ωB97M-V/SMD//B3LYP-D4 with 12 explicit outer waters run on conversion of [Pb(HO2)(H2O2)(OH)(H2O)] to [Pb(HO2)3(H2O)]⁻ in water by uptake of one HO2⁻ anion and loss of H2O, ligand, in any protonation state: peroxide (remark: this method missed its lab check; the method's mean absolute error on like measurements is 1.8 log units) finished: log10 of the binding constant at 25 °C = 1.2, standard Gibbs energy of reaction at 25 °C = -6.9 kJ/mol
ωB97M-V/SMD//B3LYP-D4 with no outer waters run on the aqueous equilibrium [Ca(H2O)9]²⁺ + SO4²⁻ ⇌ [Ca(SO4)(H2O)5] + 4 H2O, ligand, in any protonation state: sulfate (remark: this method missed its lab check; the method's mean absolute error on like measurements is 8.1 log units) finished: log10 of the binding constant at 25 °C = 11.9, standard Gibbs energy of reaction at 25 °C = -67.9 kJ/mol
PBE0-D3(BJ)/SMD//B3LYP-D4 with no outer waters run on NH3 binding to [Co(NH3)5(H2O)]³⁺ in water (giving [Co(NH3)6]³⁺ + H2O) (remark: the same calculation in ωB97M-V/SMD missed its lab check; the method's mean absolute error on like measurements is 8.8 log units) finished: log10 of the binding constant at 25 °C = 9.0
ωB97M-V/SMD//B3LYP-D4 with 12 explicit outer waters run on [LaF2(H2O)6]+ + F- = [LaF3(H2O)5] + H2O (aqueous) (remark: this method missed its lab check; the method's mean absolute error on like measurements is 1.8 log units) finished: log10 of the binding constant at 25 °C = 2.5, standard Gibbs energy of reaction at 25 °C = -14.0 kJ/mol
ωB97M-V/SMD//B3LYP-D4 with no outer waters run on aqueous equilibrium [Ce(H2O)8]³⁺ + Br⁻ ⇌ [CeBr(H2O)8]²⁺ (remark: this method missed its lab check; the method's mean absolute error on like measurements is 8.1 log units) finished: log10 of the binding constant at 25 °C = 3.1, standard Gibbs energy of reaction at 25 °C = -17.5 kJ/mol
r²SCAN-D4/SMD//B3LYP-D4 with 12 explicit outer waters run on F⁻ coordination to aqueous [MnF(H2O)5]²⁺ forming [MnF2(H2O)4]⁺ and releasing H2O (remark: the same calculation in ωB97M-V/SMD missed its lab check; the method's mean absolute error on like measurements is 1.9 log units) finished: log10 of the binding constant at 25 °C = 6.0
ωB97M-V/SMD//B3LYP-D4 with 12 explicit outer waters run on substitution of C7H6N2 for H2O in aqueous [Ni(H2O)6]²⁺ to form [Ni(C7H6N2)(H2O)5]²⁺, ligand, in any protonation state: benzimidazole (remark: this method missed its lab check; the method's mean absolute error on like measurements is 1.8 log units) finished: log10 of the binding constant at 25 °C = 4.6, standard Gibbs energy of reaction at 25 °C = -26.0 kJ/mol
PBE0-D3(BJ)/SMD//B3LYP-D4 with no outer waters run on the aqueous equilibrium [AlF5(H2O)]²⁻ + F⁻ ⇌ [AlF6]³⁻ + H2O (remark: the same calculation in ωB97M-V/SMD missed its lab check; the method's mean absolute error on like measurements is 8.8 log units) finished: log10 of the binding constant at 25 °C = 5.0